{"compound": "silver chromium titanium sulfide (Ag3Cr3TiS8)", "space_group": "Cm", "method": "DFT-r2SCAN", "volume [Å³/atom]": 19.1}
{"compound": "C6H5N3O3", "space_group": "P21/c", "method": "r2SCAN+rVV10", "nearest neighbours (H–N) [Å]": 1.07, "nearest neighbours (C–H) [Å]": 1.08, "nearest neighbours (C–N) [Å]": 1.16, "nearest neighbours (O–N) [Å]": 1.24, "nearest neighbours (C–C) [Å]": 1.38}
{"compound": "Sr2Ag3Al5", "space_group": "Ibam", "method": "DFT-r2SCAN", "interband ε2 (0.5 eV)": 96, "interband ε2 (0.75 eV)": 43, "interband ε2 (1 eV)": 26, "interband ε2 (1.25 eV)": 19, "interband ε2 (1.5 eV)": 19, "interband ε2 (2 eV)": 14}
{"compound": "lutetium nickel oxide (Lu3Ni5O12)", "space_group": "Ia-3d", "method": "r2SCAN+U", "theoretical band gap [eV]": 0.56}